{"compound": "tetragonal IrCu₈(110)", "space_group": "I4/mmm", "system": "10.8 Å thick layer", "method": "hybrid DFT (HSE06)", "remark": "doubtful: it includes the strain energy of another functional's geometry", "surface energy [J/m2]": 1.3}
{"compound": "monoclinic Y₂SnTe₄(001)", "space_group": "C2/m", "system": "6.8 Å thick layer", "method": "r2SCAN+D3(BJ)-ATM", "remark": "doubtful: it includes the strain energy of another functional's geometry", "surface energy [J/m2]": 1.0}
{"compound": "orthorhombic GeO₂(100)", "space_group": "Pnma", "system": "9.7 Å thick layer", "method": "hybrid DFT (HSE06)", "surface energy [J/m2]": 1.5}
{"compound": "tetragonal ScNbSi(100)", "space_group": "I4/mmm", "system": "3.8 Å thick layer", "method": "hybrid DFT (HSE06)", "remark": "doubtful: it includes the strain energy of another functional's geometry", "surface energy [J/m2]": 2.0}
{"compound": "orthorhombic NiSnSb(110)", "space_group": "Pmn2₁", "system": "8.7 Å thick layer", "method": "mBEEF", "remark": "doubtful: it includes the strain energy of another functional's geometry", "surface energy [J/m2]": 0.7}
{"compound": "orthorhombic ZrTiSi₂(100)", "space_group": "Pmn2₁", "system": "3.7 Å thick layer", "method": "DFT (LDA)", "remark": "doubtful: it includes the strain energy of another functional's geometry", "surface energy [J/m2]": 2.3}
{"compound": "orthorhombic BeGeN₂(100)", "space_group": "Pna2₁", "system": "12.9 Å thick layer", "method": "PET-MAD-S 1.6 (machine-learned potential)", "surface energy [J/m2]": 2.2}
{"compound": "monoclinic NiAl₂(100)", "space_group": "C2/m", "system": "6.4 Å thick layer", "method": "DFT (LDA)", "remark": "doubtful: it includes the strain energy of another functional's geometry", "surface energy [J/m2]": 1.4}
{"compound": "trigonal Cd₃S₂Te(11-20)", "space_group": "P3m1", "system": "4.3 Å thick layer", "method": "vdW-DF-cx", "remark": "doubtful: it includes the strain energy of another functional's geometry", "surface energy [J/m2]": 0.4}
{"compound": "tetragonal Ba₅Sr₄Mg(110)", "space_group": "P4/mmm", "system": "9.2 Å thick layer", "method": "DFT (r2SCAN)", "surface energy [J/m2]": 0.4}
{"compound": "orthorhombic CoPt₂Ni(110)", "space_group": "Pmm2", "system": "8.6 Å thick layer", "method": "rev-vdW-DF2", "remark": "doubtful: it includes the strain energy of another functional's geometry", "surface energy [J/m2]": 2.0}
{"compound": "tetragonal Hf₂MnIn(110)", "space_group": "P4/mmm", "system": "8.9 Å thick layer", "method": "vdW-DF-cx", "remark": "doubtful: it includes the strain energy of another functional's geometry", "surface energy [J/m2]": 2.0}
{"compound": "VRh", "space_group": "Cmmm", "system": "(100) surface, 11.5 Å film", "method": "DFT (r2SCAN)", "surface energy [J/m2]": 3.1}
{"compound": "PtCu3", "space_group": "Pm-3m", "system": "(111) surface, 6.4 Å film", "method": "DFT (PBEsol)", "surface energy [J/m2]": 1.7}
{"compound": "tetragonal Mg₄PdAl(100)", "space_group": "I422", "system": "10.1 Å thick layer", "method": "DFT (PBEsol)", "surface energy [J/m2]": 1.0}
{"compound": "trigonal Li₃PrSb₂(10-10)", "space_group": "P-3m1", "system": "7.9 Å thick layer", "method": "DFT (PBEsol)", "surface energy [J/m2]": 1.0}